harmonic transition-state theory on rev-vdW-DF2 gives CH2CH(a) → CH2C(a) + H(a) on the Ir(111) facet (remark: this method missed its lab check on barriers) a lg(k_fwd/s⁻¹) at 200 °C of 12.1, a lg(k_fwd/s⁻¹) at 300 °C of 12.3, a lg(k_fwd/s⁻¹) at 400 °C of 12.5 and a log10 of the backward rate constant in site⁻¹ s⁻¹ at 300 °C and unit coverages of 7.3.
harmonic transition-state theory on RPBE//rev-vdW-DF2 gives the conversion of adsorbed CCHCHCHCO and adsorbed oxygen into adsorbed CCHCCHCO and adsorbed OH on Co(0001) a log10 of the forward rate constant in site⁻¹ s⁻¹ at 200 °C and unit coverages of -0.6, a log10 of the forward rate constant in site⁻¹ s⁻¹ at 300 °C and unit coverages of 1.8, a log10 of the forward rate constant in site⁻¹ s⁻¹ at 400 °C and unit coverages of 3.6 and a log10 of the backward rate constant in site⁻¹ s⁻¹ at 300 °C and unit coverages of 4.6.
harmonic transition-state theory on optB88-vdW//rev-vdW-DF2 predicts that the CoSi2(111) surface reaction HCHO* → CH2* + O* (Si-terminated slab, 16.1 at./nm² of preadsorbed Si) (1.12 nm² cell) (remark: the same calculation in rev-vdW-DF2 missed its lab check on clean surfaces' barriers) has a lg(k_fwd/s⁻¹) at 200 °C of 2.1, a lg(k_fwd/s⁻¹) at 300 °C of 4.2, a lg(k_fwd/s⁻¹) at 400 °C of 5.6, a log10 of the backward rate constant in site⁻¹ s⁻¹ at 300 °C and unit coverages of 6.1 and a log10 of the reaction probability per incident gas molecule at 300 °C of -0.7.
harmonic transition-state theory on optB88-vdW//rev-vdW-DF2 predicts that the surface reaction Ti(C6H6)2(a) → Ti(C6H6)(a) + C6H6(a) over Al-terminated TiAl(110) (γ phase) (remark: the same calculation in rev-vdW-DF2 missed its lab check on barriers; the saddle is mainly another motion than the bond's breaking) has a lg(k_fwd/s⁻¹) at 200 °C of 1.3, a lg(k_fwd/s⁻¹) at 300 °C of 3.3, a lg(k_fwd/s⁻¹) at 400 °C of 4.7, a log10 of the backward rate constant in site⁻¹ s⁻¹ at 300 °C and unit coverages of -10.5 and a log10 of the reaction probability per incident gas molecule at 300 °C of -6.6.
harmonic transition-state theory on RPBE//rev-vdW-DF2 predicts that the surface reaction SiH3Cl* → SiH2Cl* + H* on the Si-terminated PtSi(011) surface (axes b < a < c) (remark: the reactant is unbound in this method, so this means little) has a lg(k_fwd/s⁻¹) at 200 °C of 8.2, a lg(k_fwd/s⁻¹) at 300 °C of 8.8 and a lg(k_fwd/s⁻¹) at 400 °C of 9.2.
harmonic transition-state theory on r2SCAN+rVV10//rev-vdW-DF2 gives dissociation of adsorbed SiBr3Cl into SiBr3* and Cl* on Si-terminated t-WSi2(112) (tetragonal) (remark: the same calculation in rev-vdW-DF2 missed its lab check on barriers) a lg(k_fwd/s⁻¹) at 200 °C of 4.8, a lg(k_fwd/s⁻¹) at 300 °C of 6.3, a lg(k_fwd/s⁻¹) at 400 °C of 7.4, a log10 of the backward rate constant in site⁻¹ s⁻¹ at 300 °C and unit coverages of -9.2 and a log10 of the reaction probability per incident gas molecule at 300 °C of -6.4.
harmonic transition-state theory on rev-vdW-DF2 predicts that the reaction CH3CHCH2(a) → CH3CHCH(a) + H(a) on δ-Ni2Si(100), Ni termination, b < a < c axis convention (remark: this method missed its lab check on barriers) has a lg(k_fwd/s⁻¹) at 200 °C of 4.3, a lg(k_fwd/s⁻¹) at 300 °C of 5.8, a lg(k_fwd/s⁻¹) at 400 °C of 6.8, a log10 of the backward rate constant in site⁻¹ s⁻¹ at 300 °C and unit coverages of 9.1 and a log10 of the reaction probability per incident gas molecule at 300 °C of -0.2.
harmonic transition-state theory on r2SCAN+rVV10//rev-vdW-DF2 predicts that *PH3 → *PH2 + *H on the Al/Ir-terminated IrAl(110) facet (remark: the same calculation in rev-vdW-DF2 missed its lab check on barriers) has a lg(k_fwd/s⁻¹) at 200 °C of 9.2, a lg(k_fwd/s⁻¹) at 300 °C of 9.7, a lg(k_fwd/s⁻¹) at 400 °C of 10.0, a log10 of the backward rate constant in site⁻¹ s⁻¹ at 300 °C and unit coverages of 1.4 and a log10 of the reaction probability per incident gas molecule at 300 °C of 0.0.
harmonic transition-state theory on r2SCAN+rVV10//rev-vdW-DF2 gives loss of one H atom from adsorbed C2H5 to the surface, forming C2H4* and H*, on Al-terminated Al3Ti(110) (remark: the same calculation in rev-vdW-DF2 missed its lab check on barriers) a lg(k_fwd/s⁻¹) at 200 °C of -0.1, a lg(k_fwd/s⁻¹) at 300 °C of 2.1, a lg(k_fwd/s⁻¹) at 400 °C of 3.7 and a log10 of the backward rate constant in site⁻¹ s⁻¹ at 300 °C and unit coverages of 7.2.
harmonic transition-state theory on optB88-vdW//rev-vdW-DF2 gives the reaction SiCl3OH* → SiCl3* + OH* on Si-terminated Mo5Si3(110) (remark: the same calculation in rev-vdW-DF2 missed its lab check on barriers; the saddle is mainly another motion than the bond's breaking) a lg(k_fwd/s⁻¹) at 200 °C of 3.8, a lg(k_fwd/s⁻¹) at 300 °C of 5.2, a lg(k_fwd/s⁻¹) at 400 °C of 6.2, a log10 of the backward rate constant in site⁻¹ s⁻¹ at 300 °C and unit coverages of 0.0 and a log10 of the reaction probability per incident gas molecule at 300 °C of -6.8.
harmonic transition-state theory on RPBE//rev-vdW-DF2 predicts that the conversion of adsorbed CH3C(O)CHC(O)CH2O and adsorbed oxygen into adsorbed CH3C(O)CHC(O)CHO and adsorbed OH on Cu(111) has a log10 of the forward rate constant in site⁻¹ s⁻¹ at 200 °C and unit coverages of 7.0, a log10 of the forward rate constant in site⁻¹ s⁻¹ at 300 °C and unit coverages of 8.1, a log10 of the forward rate constant in site⁻¹ s⁻¹ at 400 °C and unit coverages of 8.8 and a log10 of the backward rate constant in site⁻¹ s⁻¹ at 300 °C and unit coverages of 6.9.
harmonic transition-state theory on RPBE//rev-vdW-DF2 predicts that the reaction Ru(chd)(CO)3* + O* → Ru(chd)(CO)2* + CO2* on Ru(10-11) (chd: 1,3-cyclohexadiene) (remark: only an estimate, as no saddle converged) has a log10 of the forward rate constant in site⁻¹ s⁻¹ at 200 °C and unit coverages of -4.2, a log10 of the forward rate constant in site⁻¹ s⁻¹ at 300 °C and unit coverages of -1.1, a log10 of the forward rate constant in site⁻¹ s⁻¹ at 400 °C and unit coverages of 1.0 and a log10 of the backward rate constant in site⁻¹ s⁻¹ at 300 °C and unit coverages of 4.9.
harmonic transition-state theory on RPBE//rev-vdW-DF2 predicts that CCCC(ads) → 2 C2(ads) on Al3Ta(110) with Al termination has a lg(k_fwd/s⁻¹) at 200 °C of 6.0, a lg(k_fwd/s⁻¹) at 300 °C of 7.4 and a lg(k_fwd/s⁻¹) at 400 °C of 8.3.
harmonic transition-state theory on r2SCAN+rVV10//rev-vdW-DF2 gives the reaction MoHCp(CO)2* → MoHCp(CO)* + CO* on Mo(110) (remark: the same calculation in rev-vdW-DF2 missed its lab check on barriers) a lg(k_fwd/s⁻¹) at 200 °C of 8.3, a lg(k_fwd/s⁻¹) at 300 °C of 9.2, a lg(k_fwd/s⁻¹) at 400 °C of 9.8 and a log10 of the backward rate constant in site⁻¹ s⁻¹ at 300 °C and unit coverages of 10.1.
harmonic transition-state theory on rev-vdW-DF2 gives Ta(NH)F3* → TaF3* + NH* on the N-terminated ε-TaN(10-11) surface (remark: this method missed its lab check on barriers; the saddle has no imaginary mode on a rigid slab) a lg(k_fwd/s⁻¹) at 200 °C of 5.8, a lg(k_fwd/s⁻¹) at 300 °C of 7.1, a lg(k_fwd/s⁻¹) at 400 °C of 7.9 and a log10 of the backward rate constant in site⁻¹ s⁻¹ at 300 °C and unit coverages of 8.1.
harmonic transition-state theory on optB88-vdW//rev-vdW-DF2 predicts that the reaction Ni(dmap)2* + H* → Ni(dmap)* + Hdmap* on Al/Ni-terminated NiAl(110) (Hdmap: 1-dimethylamino-2-propanol, dmap: 1-dimethylamino-2-propoxide) (remark: the same calculation in rev-vdW-DF2 missed its lab check on barriers; a lower path, on which other bonds change too, may exist; only an estimate, as no saddle converged) has a log10 of the forward rate constant in site⁻¹ s⁻¹ at 200 °C and unit coverages of 8.5, a log10 of the forward rate constant in site⁻¹ s⁻¹ at 300 °C and unit coverages of 9.4, a log10 of the forward rate constant in site⁻¹ s⁻¹ at 400 °C and unit coverages of 10.1 and a log10 of the backward rate constant in site⁻¹ s⁻¹ at 300 °C and unit coverages of 5.0.